Relaxed structures from a DFT study of these cases:
- solid C8H20Sb2 (SMILES C[CH2][Sb]([CH2]C)[Sb]([CH2]C)[CH2]C); molecular crystal
- gaseous C8H20Sb2 (SMILES C[CH2][Sb]([CH2]C)[Sb]([CH2]C)[CH2]C)

They can include metastable forms, forms that only their symmetry keeps from distorting, and reference structures, such as a clean host or a free molecule. Many lattices were held, and may come from another functional.

The crystal (C8H20Sb2), relaxed in rev-vdW-DF2 with the lattice free:
{"group": "P2_1/c", "cell": {"a": 6.111, "b": 15.921, "c": 12.268, "beta": 98.66}, "sites": [["C", "4e", 0.0861, 0.1012, 0.0715], ["C", "4e", 0.2119, 0.5973, 0.7916], ["C", "4e", 0.2145, 0.0905, 0.5162], ["C", "4e", 0.2331, 0.1155, 0.9831], ["C", "4e", 0.2343, 0.1837, 0.5437], ["C", "4e", 0.3152, 0.5893, 0.2439], ["C", "4e", 0.3568, 0.6822, 0.2692], ["C", "4e", 0.3616, 0.617, 0.7061], ["H", "4e", 0.0357, 0.5948, 0.7553], ["H", "4e", 0.0506, 0.0746, 0.4701], ["H", "4e", 0.0908, 0.5991, 0.4636], ["H", "4e", 0.1065, 0.151, 0.1347], ["H", "4e", 0.1109, 0.2035, 0.5952], ["H", "4e", 0.1262, 0.041, 0.1149], ["H", "4e", 0.1419, 0.5774, 0.2071], ["H", "4e", 0.2055, 0.0667, 0.9187], ["H", "4e", 0.2284, 0.6443, 0.8584], ["H", "4e", 0.238, 0.0515, 0.5914], ["H", "4e", 0.2461, 0.7067, 0.3247], ["H", "4e", 0.2544, 0.5356, 0.8306], ["H", "4e", 0.3404, 0.0705, 0.4656], ["H", "4e", 0.3445, 0.5695, 0.6399], ["H", "4e", 0.3494, 0.5505, 0.3193], ["H", "4e", 0.3998, 0.1991, 0.5875], ["H", "4e", 0.4095, 0.1132, 0.019], ["H", "4e", 0.4223, 0.5656, 0.1859], ["H", "4e", 0.4633, 0.117, 0.7557], ["H", "4e", 0.4713, 0.193, 0.1921], ["Sb", "4e", 0.1899, 0.2378, 0.8941], ["Sb", "4e", 0.3117, 0.7397, 0.619]]}
